When an ordered monolayer of the carboxylic acid C8H8O2 (R-COOH → RCOO* + ½ H2, R = benzyl) on bare Ir(111) substrate (5.24 × 10¹⁴ molecules/cm², 2 per cell) is calculated with rev-vdW-DF2 (remark: not checked against measurements; a thicker slab probably binds a little more strongly), the ΔE_rxn per molecule (vs uncoated surface + gas, negative if favourable) is -0.96 eV and the area-normalised energy of reaction between the uncoated substrate and the vapour (negative when exothermic) is -5.0 eV/nm².
When an ordered monolayer of the phosphonic acid C7H9O3P (R-PO(OH)2 → RPO3H* + H*, R = benzyl, H* on a surface anion) on bare monoclinic ZrO2(-111) (2.25 molecules per nm², 1 per cell) is calculated with r²SCAN+rVV10 on rev-vdW-DF2 geometries (remark: not checked against measurements; protons moved, so the layer isn't quite the equation's product), the ΔE_rxn per molecule (vs uncoated surface + gas, negative if favourable) is -4.28 eV.
We ran rev-vdW-DF2 on an ordered monolayer of the alkyne C12H5F17 (R-C≡CH → RCC* + ½ H2, R = 1H,1H,2H,2H-perfluorodecyl) on bare Au(111) (2.75 molecules per nm², 1 per cell) (remark: not checked against measurements; without the herringbone reconstruction) and found that its ΔE_rxn per molecule (vs uncoated surface + gas, negative if favourable) is -0.53 eV, its area-normalised energy of reaction between the uncoated substrate and the vapour (negative when exothermic) is -1.5 eV/nm² and its WF of the uncoated surface is 5.47 eV.
When an ordered monolayer of the thiol C6H5F9S (R-SH → RS* + ½ H2, R = 1H,1H,2H,2H-perfluorohexyl) on clean RuAl(110) (2.28 × 10¹⁴ molecules/cm², 2 per cell) is calculated with r²SCAN+rVV10 on rev-vdW-DF2 geometries (remark: not checked against measurements; r2SCAN+rVV10's magnetism here may be an artefact), the ΔE_rxn per molecule (vs uncoated surface + gas, negative if favourable) is -2.71 eV and the WF of the uncoated surface is 4.82 eV.
When an ordered monolayer of the sulfonic acid C4H10O3S (R-SO3H → RSO3* + H*, R = butyl, H* on a surface anion) on bare tetragonal SrTiO3(001), TiO2-ended (2.2 × 10¹⁴ molecules/cm², 2 per cell) is calculated with optB88-vdW on rev-vdW-DF2 geometries (remark: not checked against measurements), the ΔE_rxn per molecule (vs uncoated surface + gas, negative if favourable) is -3.22 eV.
We ran rev-vdW-DF2 on an ordered monolayer of the phosphonic acid C10H6F17O3P (R-PO(OH)2 → RPO3H* + ½ H2, R = 1H,1H,2H,2H-perfluorodecyl) on bare Al(111) (2.9 molecules per nm², 1 per cell) (remark: not checked against measurements; a thicker slab binds a little more weakly) and found that its ΔE_rxn per molecule (vs uncoated surface + gas, negative if favourable) is -3.12 eV and its area-normalised energy of reaction between the uncoated substrate and the vapour (negative when exothermic) is -9.1 eV/nm².
When an ordered monolayer of the phosphonic acid C12H24F3O3P (R-PO(OH)2 → RPO3H* + ½ H2, R = 12,12,12-trifluorododecyl) on bare Ni(111) substrate (3.85 × 10¹⁴ molecules/cm², 1 per cell) is calculated with optB88-vdW on rev-vdW-DF2 geometries (remark: not checked against measurements), the ΔE_rxn per molecule (vs uncoated surface + gas, negative if favourable) is -2.87 eV.
We ran r²SCAN+rVV10 on rev-vdW-DF2 geometries on an ordered monolayer of the thiol C6H6S (R-SH → RS* + H*, R = phenyl, H* on a surface anion) on bare rutile TiO2(110) (3.49 molecules per nm², 2 per cell) (remark: not checked against measurements; sensitive to the slab's thickness; protons moved, so the layer isn't quite the equation's product) and found that its ΔE_rxn per molecule (vs uncoated surface + gas, negative if favourable) is -1.16 eV.
We ran rev-vdW-DF2 on an ordered monolayer of the aminosilane C8H21NSi (O-H* + R-SiMe2(NMe2) → O-SiMe2R* + HNMe2, R = butyl) on hydroxylated rutile SnO2(110), with 4.7 terminal OH and 4.7 bridging OH per nm² (2.33 × 10¹⁴ molecules/cm², 1 per cell) (remark: not checked against measurements; sensitive to the slab's thickness) and found that its ΔE_rxn per molecule (vs uncoated surface + gas, negative if favourable) is -0.91 eV and its area-normalised energy of reaction between the uncoated substrate and the vapour (negative when exothermic) is -2.1 eV/nm².
When an ordered monolayer of the phosphonic acid C18H39O3P (R-PO(OH)2 → RPO3H* + H*, R = octadecyl, H* on a surface anion) on bare AlN(10-10) (4.32 molecules per nm², 2 per cell) is calculated with rev-vdW-DF2 (remark: not checked against measurements; protons moved, so the layer isn't quite the equation's product; the molecules pull a cation off the surface, and may etch it), the ΔE_rxn per molecule (vs uncoated surface + gas, negative if favourable) is -7.07 eV and the area-normalised energy of reaction between the uncoated substrate and the vapour (negative when exothermic) is -30.5 eV/nm².
When an ordered monolayer of the phosphonic acid C10H6F17O3P (R-PO(OH)2 → RPO3H* + ½ H2, R = 1H,1H,2H,2H-perfluorodecyl) on clean NiAl(110) (3.46 × 10¹⁴ molecules/cm², 2 per cell) is calculated with rev-vdW-DF2 (remark: not checked against measurements), the ΔE_rxn per molecule (vs uncoated surface + gas, negative if favourable) is -2.86 eV, the area-normalised energy of reaction between the uncoated substrate and the vapour (negative when exothermic) is -9.9 eV/nm² and the WF of the uncoated surface is 4.92 eV.
When an ordered monolayer of the phosphonic acid C6H7O3P (R-PO(OH)2 → RPO3H* + ½ H2, R = phenyl) on bare WC(0001), ending in W (3.42 × 10¹⁴ molecules/cm², 1 per cell) is calculated with optB88-vdW on rev-vdW-DF2 geometries (remark: not checked against measurements), the ΔE_rxn per molecule (vs uncoated surface + gas, negative if favourable) is -3.10 eV.
When an ordered monolayer of the thiol C10H5F17S (R-SH → RS* + ½ H2, R = 1H,1H,2H,2H-perfluorodecyl) on bare Rh(111) substrate (2.3 × 10¹⁴ molecules/cm², 1 per cell) is calculated with optB88-vdW on rev-vdW-DF2 geometries (remark: not checked against measurements), the ΔE_rxn per molecule (vs uncoated surface + gas, negative if favourable) is -2.96 eV.
We ran r²SCAN+rVV10 on rev-vdW-DF2 geometries on an ordered monolayer of the sulfonic acid C12H26O3S (R-SO3H → RSO3* + ½ H2, R = dodecyl) on bare Pt(111) (4.28 molecules per nm², 2 per cell) (remark: not checked against measurements; includes a rearrangement of the surface) and found that its ΔE_rxn per molecule (vs uncoated surface + gas, negative if favourable) is -1.63 eV.
When an ordered monolayer of the carboxylic acid C7H6O2 (R-COOH → RCOO* + ½ H2, R = phenyl) on bare Re(0001) substrate (4.36 × 10¹⁴ molecules/cm², 2 per cell) is calculated with rev-vdW-DF2 (remark: not checked against measurements; a ring has leant over, and binds through its carbons), the ΔE_rxn per molecule (vs uncoated surface + gas, negative if favourable) is -1.81 eV and the area-normalised energy of reaction between the uncoated substrate and the vapour (negative when exothermic) is -7.9 eV/nm².
When an ordered monolayer of the phosphonic acid C10H6F17O3P (R-PO(OH)2 → RPO3* + H2, R = 1H,1H,2H,2H-perfluorodecyl) on bare Ta(110) substrate (3.26 × 10¹⁴ molecules/cm², 1 per cell) is calculated with optB88-vdW on rev-vdW-DF2 geometries (remark: not checked against measurements), the ΔE_rxn per molecule (vs uncoated surface + gas, negative if favourable) is -5.38 eV.